Computed values

compound, symmetry, case, method, remark, result
SrGeS3, C2/m, "(001) surface, ending in SrS3 over 2 Ge, from the bulk band edges", DFT-HSE06, -, electron affinity 2.67 eV
LiUBr4, "C2/m, monoclinic", -, r2SCAN+rVV10, -, computed band gap 1.07 eV
SrMgAsF (101) surface, "P4/nmm, tetragonal", "Sr-terminated, with MgF beneath", DFT-r2SCAN, -, outer atoms move out from slab middle (Sr) -0.35 Å
MgMnGa4Se8 (100) surface, "P-4, tetragonal", "Se-terminated, with half a layer of Se and MgGa2 beneath, from the bulk band edges", r2SCAN+rVV10, -, ionization energy 6.71 eV
Fe3Rh4Zn (0001) surface, "R-3m, rhombohedral", "terminated by half a layer of Zn, with Rh beneath", DFT-r2SCAN, -, surface energy 2.36 J/m²
CuTi2S4 (01-12) surface, "R-3m, rhombohedral", "S-terminated, with S and Cu beneath", DFT-r2SCAN, -, surface energy 0.52 J/m²
La3Ta2N5Se2, I4/mmm, "(103) surface, ending in half a plane of La over Se", DFT-r2SCAN, -, surface energy 1.27 J/m²
CoPt2S4, Imma, "Co and Pt on each other's sites, charge: 0", DFT-r2SCAN, -, energy to exchange two nearby atoms -0.17 eV
Hf7ZrO16 (001) surface, "P-1, triclinic", "terminated by 2 O, with 2 Hf, 2 O, 2 O, 2 Hf, 2 O, 2 O and 2 Hf beneath, from the bulk band edges", DFT-HSE06, -, ionization energy 7.61 eV
Ag2NiRhF8 (010) surface, "P2/m, monoclinic", "terminated by half a layer of NiF2, with Ag beneath", DFT-r2SCAN, -, outer atoms move out from slab middle (Ni) -0.32 Å; outer atoms move out from slab middle (F) 0.07 Å
HoIr2 (311) surface, "Fd-3m, cubic", "terminated by half a layer of Ir, with Ho beneath", DFT-r2SCAN, -, surface energy 2.16 J/m²
Ba8AgBi5, I-4, "(100) surface, ending in half a plane of AgBi over 2 Ba, from the bulk band edges", DFT-HSE06, -, electron affinity 2.41 eV
Ga2TeS4, I4/m, "S vacancy, in the growth that favours it most", r2SCAN+rVV10 with HSE06 band edges, -, formation energy with Fermi level in mid gap 1.66 eV
Al2SiTe (001) surface, "I-42d, tetragonal", "terminated by half a layer of Al, with SiTe beneath, from the bulk band edges", r2SCAN+rVV10, -, electron affinity 3.96 eV
rubidium dihydrogen phosphite (RbH2PO3), "P2_1/c, monoclinic", "(100) surface, H-terminated, with HO, P (out of RbPO), half a layer of O, RbO (out of RbPO), H and O beneath, from the bulk band edges", DFT-HSE06, -, electron affinity -1.36 eV
Rb3Mn2Cl7 (101) surface, "I4/mmm, tetragonal", "terminated by half a layer of Cl, with MnCl, Cl and Rb beneath", r2SCAN+U+rVV10, -, moment within spheres of topmost atoms (Mn) 4.30 μB
ZrO1.875S0.125, "P2_1/c, monoclinic", random-alloy phase, DFT-r2SCAN, -, volume 12.2 Å³ per atom
Cs3NaPt2(CN)8·3H2O, C2/c, "(010) surface, ending in Pt2C8N6 over 2 N, from the bulk band edges", r2SCAN+rVV10, -, electron affinity 4.08 eV
Hf2TiS6, "C2/m, monoclinic", titanium on the hafnium site, DFT-HSE06, -, transition level above valence band (0/-1) 1.30 eV; transition level below conduction band (0/-1) 0.01 eV
Nb0.5Hf0.5B2, "P6/mmm, hexagonal", random-alloy phase, DFT-r2SCAN, -, mean nearest neighbour distances (Nb–B) 2.47 Å; mean nearest neighbour distances (Hf–B) 2.48 Å
MgZr2O5, Cmcm, "(001) surface, ending in half a plane of MgO over O", DFT-r2SCAN, -, outer atoms move out from slab middle (Mg) -0.25 Å; outer atoms move out from slab middle (O) -0.13 Å
Ni2IrTe6, C2/m, -, r2SCAN+rVV10, -, layer spacing in the crystal 5.32 Å; shortest contact between layers 3.36 Å
Mg5CoO6, C2/m, "(131) surface, ending in Mg5CoO6 over Mg5CoO6", r2SCAN+U, -, tensile surface stress averaged over directions 3.6 N/m
Zn2SnO4, P4122, self-trapped hole, DFT-r2SCAN, -, trapping energy 0.42 eV; level above valence band 1.08 eV; distortion energy 0.66 eV
SrMg5P4 (10-12) surface, "P-3m1, trigonal", "Mg-terminated, with Mg and P beneath, from the bulk band edges", DFT-r2SCAN, -, electron affinity 2.19 eV
natisite-type Na2TiGeO5 (001) surface, -, "terminated by half a layer of Na, with O beneath", DFT-r2SCAN, -, surface energy 0.71 J/m²
LaPd2As2 (103) surface, "I4/mmm, tetragonal", "Pd-terminated, with As beneath", DFT-r2SCAN, -, tensile surface stress averaged over directions 1.0 N/m
LaErS3 (100) surface, "P2_1/m, monoclinic", "S-terminated, with Er (out of ErS), S (out of ErS) and LaS beneath, from the bulk band edges", DFT-HSE06, 4f levels left out, electron affinity 4.34 eV
K2Ca6Si4O15, "P2/c, monoclinic", interstitial oxygen, r2SCAN with HSE06 band edges, -, zero phonon line (electron capture at charge 0) 3.76 eV; relaxation energy (electron capture at charge 0) 4.25 eV
In2Cr3O8, "C2/m, monoclinic", -, DFT-r2SCAN, -, formation energy -2.13 eV per atom
sphalerite (zinc sulfide), -, substitutional silver on the zinc site neighboring substitutional aluminum on the zinc site, DFT-HSE06, shallow levels aren't counted, highest stable charge 1 e; lowest stable charge 0 e
Cs2CrH4F10 (011) surface, "P2_1/c, monoclinic", "terminated by HF (out of HF2), with F (out of HF2) and CsH2F beneath, from the bulk band edges", r2SCAN+U, -, electron affinity 6.58 eV